First-principles data

Ir (iridium) [Fm3̄m], vacancy-trapped fluorine, vacancies in thermal equilibrium, F₂ partial pressure of 1 bar, neglecting compound formation by RPBE on rescaled r2SCAN geometries (remark: not checked against measurements) -> log10 of the solubility in F atoms per host atom (100 °C) -30.3, log10 of the solubility in F atoms per host atom (400 °C) -18.1, log10 of the solubility in F atoms per host atom (800 °C) -12.3
P in place of one Al atom in the top plane of the Al/Ni-terminated NiAl(110) surface by RPBE on rescaled rev-vdW-DF2 geometries (remark: the same calculation in rev-vdW-DF2 missed its lab check on pure metals) -> substitution energy (P taken from gaseous PH3 minus 3/2 H2, Al returned to solid Al) 0.30 eV, segregation energy (from the like site 4.2 Å deep, negative if this site is favored) -1.03 eV
reaction HCl* → Cl* + H* on Ni/Si-terminated NiSi(010) (axes b < a < c) by r2SCAN+rVV10//rev-vdW-DF2 (remark: the same calculation in rev-vdW-DF2 missed its lab check) -> activation barrier from the adsorbed reactant 0.06 eV, energy of the transition state relative to the gas-phase reactant -0.22 eV
amorphous InGaZnO₄ cooled from the melt at 270 K/ps, Zn atom (bonded to 4 O at 1.90 to 2.04 Å), undefected host, quenched structure no. 6 by LAK on r2SCAN geometries (remark: such values missed their lab check; a learned potential made the glass) -> quadrupole coupling C_Q of ⁶⁷Zn 18.8 MHz
gas-phase ion-pair formation e⁻ + Ti(MeCp)F3 → Ti(MeCp)F2⁺ + F⁻ + e⁻ by ωB97M-V//ωB97X-D3(BJ) (remark: not checked against measurements) -> thermochemical threshold energy at 0 K 9.54 eV
Si (elemental silicon), defect pair of C at an interstitial site and substitutional Ga (Cᵢ–Ga_Si), charge 0, spin 1/2, about C2v symmetry, nucleus: Si with 4 Si at 2.34 to 2.36 Å, 5.25 Å from the atom with the most spin, mean of 4 alike by PBEsol on HSE06 geometries -> net spin on the atom (in its Voronoi cell) 0.013 electrons
TiO₂ (anatase, 16 f.u.) with Ca on 1 of the Ti sites and F on 2 of the O sites, lowest-energy configuration found, relaxed to zero stress, space group P4̄m2, parent anatase axes with a ≤ b by LDA (remark: the same calculation in r2SCAN+rVV10 missed its lab check) -> soft-mode frequency along a 250 cm-1, soft-mode frequency along b 250 cm-1, soft-mode frequency along c 322 cm-1, soft-mode share of the ionic permittivity along a 0.24, soft-mode share of the ionic permittivity along b 0.24, soft-mode share of the ionic permittivity along c 0.42
2H-MoSe2 (P63/mmc) with Cl on 2.08% of the Se sites (6.7×10²⁰ cm⁻³), bulk layered crystal, periodic array of neutral dopants, at the undoped r2SCAN+rVV10 lattice, no spin-orbit coupling by LAK on r2SCAN+rVV10 geometries (remark: not checked against measurements) -> energy of the conduction valley at 0.25 of the way from K to H relative to the band edge (undoped host) 0.172 eV, change on doping in the energy of the conduction valley at 0.25 of the way from K to H relative to the band edge 0.052 eV, depth of the valence valley at K below the valence band edge (undoped host) 0.315 eV, change on doping in the depth of the valence valley at K below the valence band edge -0.003 eV